Computed values

r2SCAN + SOC predicts that CuAl3P2Se2 (P-4m2) (remark: The undoped crystal's own electrons and holes change the coefficient by 10 μV/K or more up to 10¹⁸ per cm³ at 900 K, and the second set's often at heavier doping and lower temperature too. Those values hang on the gap, and on giving electrons and holes the same relaxation time. r2SCAN usually makes a gap too narrow. HSE06 gives these bands a gap of 1.87 eV) has an undoped thermopower S at 600 K with relaxation time inversely proportional to the DOS of -976 μV K⁻¹ and an undoped thermopower S at 900 K with relaxation time inversely proportional to the DOS of -660 μV K⁻¹.